Computed values

formula & space group & case & functional & result & expt. \\
\hline
Pd3LaSe4 & Pm-3n & neutral Pd-site vacancy (VPd), calculated in a cell of 32 atoms & GGA-PBE & average outward displacement of the defect's nearest neighbors 0.027 angstrom; maximum atomic displacement in the host lattice 0.098 angstrom & - \\
Sn2Si3C4Ge & P3m1 & (11-20)-oriented surface, 3.4 Å thick & revPBE & CBM depth below vacuum 3.60 eV & - \\
theta-Al2O3 & - & (100)-oriented surface, 11.6 Å thick & GGA-PBE & VBM depth below vacuum 6.94 eV & - \\
Sn4Ni3 & C2/m & (001)-oriented surface, 5.1 Å thick & DFT-LDA & mean density of states in a window of roughly ±0.2 eV centred on EF 0.773 states/eV per atom & - \\
CdTe & - & - & PBEsol+D3(BJ) & electron effective mass m* 0.06 m₀ & electron mass = 0.11 m_e (density-of-states) \\
In2Al3As5 & Imm2 & - & GGA-PBEsol & reciprocal of the direction-averaged inverse hole effective mass 0.147 m₀ & - \\
MoSSe & P-3m1 & sheet, layer count 3 & HSE06@PBE & calculated minimum direct band gap 2.227 eV & - \\
TiHfO4 & P2_1 & (001)-oriented surface, 5.1 Å thick & SevenNet-l3i5+D3(BJ) (machine-learned potential) & surface energy γ 2.48 J/m^2 & - \\
L10 CoPt & P4/mmm & (110) surface, 7.5 Å film & GGA-PBE & mean density of states in a window of roughly ±0.2 eV centred on EF 1.465 states/eV per atom; spin polarization P close to the Fermi level -64.27 %; maximum site-projected spin moment 2.016 μ_B & - \\
PbAu2P2 & Cmcm & - & GGA-PBEsol & mean density of states in a window of roughly ±0.4 eV centred on EF 0.325 states/eV per atom & - \\
Cd3ZnCl6Br2 & P3m1 & - & PBE+D3(BJ) & heat of formation -1.15 eV atom⁻¹ & - \\
defect chalcopyrite CdAl2S4 & I-4 & neutral Al vacancy (site 2 of 2), 35-atom cell & DFT-LDA & total spin magnetic moment of the cell 3 μ_B; maximum site-projected spin moment 0.306 μ_B & - \\